First-principles data

PET-MAD-S 1.6 (machine-learned potential) predicts that tetragonal Ba2CuNi3P8 (barium copper nickel phosphide) (space group P-4m2) (uniaxially strained by -2.4% along [110]) has a strain energy Es of 4.088 meV/atom and a uniaxial stress σ (positive in tension) of -3.027 GPa.
rev-vdW-DF2 gives TiSn2Pt2Se10 (space group P3m1) (+1.2% uniaxial strain along [1-100]) a strain energy Es of 0.991 meV/atom and a uniaxial stress σ (positive in tension) of 1.179 GPa.